Calculated properties

In in place of one Rh atom 0.5 Å below the Si-terminated MnP-type RhSi(011) surface, axes b < a < c, In relaxes off the site by rev-vdW-DF2 => height of In above the clean surface's top atoms 1.01 Å, displacement of In from the lattice site 1.64 Å, distance from In to the nearest Rh 2.82 Å, distance from In to the nearest Si 2.83 Å, Bader charge of In 0.41 e, largest displacement of a host atom 0.16 Å
a free-standing (001) film of 8 cation layers cut from polar orthorhombic (Pca21) Hf0.5Zr0.5O2, polar axis c, Hf and Zr in alternate planes, with 1 × (OH⁻ added on the positive face and H⁺ added on the negative face) per 26 Å² cell by r2SCAN+rVV10 (remark: not checked against measurements) => surface energy (mean of both faces, relative to the crystal and free H2O at 0 K) 1.48 J/m2, energy relative to the bulk monoclinic (P21/c) phase and free H2O at 0 K 343.7 meV per cation, energy of the crystal that it was cut from relative to the bulk monoclinic (P21/c) phase 39.3 meV per cation
gaseous SbMe2⁻, anion of: dimethylantimony by ωB97M-V//ωB97X-D3(BJ) => ground-state spin multiplicity 1
interstitial hydrogen in amorphous indium gallium zinc oxide (In:Ga:Zn = 2:1:1), simulation cell of 171 atoms, sample ID 2, Fermi level at the conduction band bottom, energies vs. ½H2 by DD-PBE0 (remark: a learned potential made the glass; not checked against measurements) => formation energy at the most stable site (charge +1) -0.72 eV, formation energy at the most stable site (charge -1, counting only the hydride at -1) 0.37 eV, formation energy at the most stable site (charge -1, as a hydroxyl beside two trapped electrons) -0.60 eV
process AlCl3(g) + e⁻ → AlCl2(g) + Cl⁺(g) + 2e⁻ by CCSD(T)//ωB97X-D3(BJ) (remark: not checked against measurements) => thermochemical threshold energy at 0 K 17.87 eV
non-crystalline In–Ga–Zn oxide with [In]:[Ga]:[Zn] = 1:1:4, O atom (neighbours Ga at 1.82 Å (which has 3 O), In at 2.07 Å (5 O), Zn at 2.11 Å (4 O); 4.0 Å from the defect) at an O vacancy holding one H (charge 0; as H on metal; the missing O was bonded to 2 Ga and 2 Zn; nearest metals Zn at 1.4 Å, Ga at 1.9 Å, Ga at 2.3 Å, Zn at 2.6 Å and Zn at 3.0 Å) by LAK on r2SCAN geometries (remark: not checked against measurements; a learned potential made the glass; this form is never the stable one in HSE06) => isotropic ¹⁷O hyperfine coupling -47.2 MHz, principal ¹⁷O hyperfine value (smallest in size) -25.3 MHz, principal ¹⁷O hyperfine value (middle in size) -25.6 MHz, principal ¹⁷O hyperfine value (largest in size) -90.7 MHz
diamond cubic silicon [No. 227], interstitial Zr, charge +1, spin 3/2, about Td symmetry, nucleus: Si with 4 Si at 2.32 to 2.35 Å, 4.84 Å from the atom with the most spin, mean of 4 alike by DD-PBE0 on HSE06 geometries (remark: the isotropic part lacks core polarization) => isotropic ²⁹Si hyperfine coupling a -8.39 MHz, axial ²⁹Si hyperfine coupling b (A∥ = a + 2b) -0.44 MHz
yttrium-doped Hf0.5Zr0.5O2, antipolar orthorhombic phase (Pbca), 6.25% of cation sites doped, 1.56% of oxygen sites vacant as compensation, film constrained in plane to the (111) net of the polar phase, biaxially strained by -1%, own lowest-energy orientation, alloy modeled by one Hf15Zr15Y2O63 SQS by r2SCAN+rVV10 (remark: not checked against measurements) => shortest edge of the pseudocubic cell 5.013 Å, middle edge of the pseudocubic cell 5.077 Å, longest edge of the pseudocubic cell 5.233 Å
α-cristobalite SiO2(101) with 4.9 Q³ silanols/nm², Mo atom (in Cl2HMoOS; bonded to O, 2 Cl and S, and to O of the surface) of the adsorbed product of the step O-MoOCl3* + H2S → O-MoOCl2(SH)* + HCl (earlier: MoOCl4 binds at O-H and loses Cl as HCl), adsorbed at an areal density of 0.61/nm² by PBEsol ΔSCF on r2SCAN+rVV10 geometries (remark: its lab check passed, but had no case like this; its calibration, in a metal, may not carry over; the product may have lower forms; less sure, as electrons probably drifted into a level that the hole pulls down; functionals disagree widely; less sure for a transition metal in a compound) => core-level Mo 3d5/2 binding energy (from the vacuum level of the adsorbate-free surface, calibrated to one measured line) 238.39 eV
Ru(CO)3(ads) on Ru(0001) by RPBE//rev-vdW-DF2 (remark: the same calculation in rev-vdW-DF2 missed its lab check) => formation energy (against Ru(s), CH4(g), H2O(g) and H2(g)) 4.94 eV
CaCu2Si2 [No. 139] by hybrid DFT (HSE06) (remark: not checked against measurements) => Fermi surface area summed over both spins 24.7 Å⁻², mean Fermi velocity 10.1 ×10⁵ m/s, density of states at the Fermi level 0.248 states/(eV atom)
reaction iPr-dad* → 2 CH3CH(CH3)NCH* on Si-terminated CoSi2(111), iPr-dad: 1,4-diisopropyl-1,4-diazabutadiene by r2SCAN+rVV10//rev-vdW-DF2 (remark: the same calculation in rev-vdW-DF2 missed its lab check) => activation barrier from the adsorbed reactant 0.94 eV, energy of the transition state relative to the gas-phase reactant -2.12 eV
polar orthorhombic HfO2 with Ti substituting for 6.25% of the cations, (001) epitaxial film, -1% biaxial strain, alloy modeled by one Hf30Ti2O64 SQS by DFT-LDA (remark: not checked against measurements) => mean static permittivity (at fixed strain) 21.9, static permittivity normal to the film (at fixed strain) 21.7, mean optical permittivity 5.32, static permittivity along the long axis a (at fixed strain) 19.7, static permittivity along b (at fixed strain) 24.2, static permittivity along the polar axis c (at fixed strain) 21.7
the gas-phase dissociative electron attachment e⁻ + NbFCl → NbF⁻ + Cl by PBE0-D3(BJ)//ωB97X-D3(BJ) (remark: not checked against measurements; a ground state's spin is unsure) => thermochemical threshold energy at 0 K 4.32 eV
a-SiC:H with 42 at.% H (modeled as Si40C44H60), reaction Si-Si + H2 → Si-H + H-Si of one molecule with one Si-Si bond, bond with min. ETS among those tested by r2SCAN on r2SCAN+rVV10 geometries (remark: barely checked against measurements; the glass is a bond-switching model; probably about 0.2 eV too low, to judge by coupled cluster on molecules) => activation barrier (from the molecule's lowest state beside the bond) 1.43 eV
orthorhombic (Pca2_1) Hf0.5Zr0.5O2(111) ferroelectric capacitor with Ru(0001) electrodes at zero bias, 6 cation planes thick, ordered alloy, hcp Ru strained to fit the film, abrupt single-domain model, polarization counted from cubic fluorite, with 1/2 O removed for each outermost cation at its top interface, polarized toward the top interface by RPBE on r2SCAN+rVV10 geometries (remark: not checked against measurements; includes any change in the interface's reconstruction) => energy change from the stoichiometric interface (relative to O2 at 0 K, uncorrected) 3.05 eV per O removed